amorphous InGaZnO4 quenched at 270 K/ps, In atom (bonded to 5 O and 1 H; to 6 O without the defect; 2.02 Å from the defect) at an O vacancy holding one H (charge -1; as H on metal; the missing O was bonded to 2 In and 1 Ga; nearest metals Zn at 1.5 Å, In at 1.9 Å, Zn at 2.1 Å, Zn at 2.6 Å and Ga at 3.0 Å)
functional: r2SCAN
remark: not checked against measurements; a learned potential made the glass; metals trap two of the electrons, and in HSE06 such forms are almost never as stable as charge +1; includes a lasting rearrangement of the glass; without the cell's charged background, about 0.2 eV higher per unit of positive charge; with the core hole its sign may differ
initial-state In 1s core-level binding energy shift relative to the In average in the defect-free film: 0.30 eV
change in the atom's initial-state In 1s binding energy on introducing the defect: 0.13 eV

amorphous In-Ga-Zn oxide (In:Ga:Zn = 10:1:1), In atom (with a share of the trapped electrons; neighbours O at 2.13, 2.14, 2.35 and 2.55 Å; nearest metal In at 2.91 Å; 5.1 Å from the defect) at an O vacancy holding one H (charge -1; as H on metal; the missing O was bonded to 4 In; nearest metals In at 2.2 Å, In at 2.2 Å, In at 2.2 Å, In at 2.3 Å and In at 3.6 Å)
functional: r2SCAN
remark: not checked against measurements; a learned potential made the glass; it may ionize in a larger cell; metals trap two of the electrons, and in HSE06 such forms are almost never as stable as charge +1; without the cell's charged background, about 0.2 eV higher per unit of positive charge; with the core hole its sign may differ
initial-state In 1s core-level binding energy shift relative to the In average in the defect-free film: 0.24 eV
change in the atom's initial-state In 1s binding energy on introducing the defect: -0.03 eV

amorphous 4:1:1 indium-gallium-zinc oxide, In atom (bonded to 6 O; 3.60 Å from the defect) at an O vacancy holding two H (charge 0; as two H on metals; the missing O was bonded to 3 In and 1 Zn; nearest metals In at 2.1 Å, In at 2.1 Å, In at 2.1 Å, In at 3.3 Å and In at 3.8 Å)
functional: r2SCAN
remark: not checked against measurements; a learned potential made the glass; includes a lasting rearrangement of the glass; with the core hole its sign may differ
initial-state In 1s core-level binding energy shift relative to the In average in the defect-free film: -0.08 eV
change in the atom's initial-state In 1s binding energy on introducing the defect: 0.03 eV

amorphous 2:3:1 indium-gallium-zinc oxide, In atom (bonded to 5 O; 3.85 Å from the defect) at interstitial H (charge -1; as a hydroxyl; nearest metals Ga at 2.3 Å, Ga at 2.4 Å, Ga at 2.5 Å, In at 2.5 Å and In at 2.8 Å)
functional: r2SCAN
remark: not checked against measurements; a learned potential made the glass; it may ionize in a larger cell; metals trap two of the electrons, and in HSE06 such forms are almost never as stable as charge +1; without the cell's charged background, about 0.2 eV higher per unit of positive charge; with the core hole its sign may differ
initial-state In 1s core-level binding energy shift relative to the In average in the defect-free film: -0.13 eV
change in the atom's initial-state In 1s binding energy on introducing the defect: -0.09 eV